Calculated properties

Na₂CdSTe [P3m1, trigonal] / MACE-MPA-0 (machine-learned potential) / lowest q = 0 optical phonon frequency ν_opt (minus sign if imaginary) 67.92 cm⁻¹